Simulation summary

HfSnS4, 2D sheet / PBE / VBM depth below vacuum 6.61 eV
InCoF4 (space group P-43m, cubic), fixed InTiF4 cell / LDA / net spin moment 0.66 μB/atom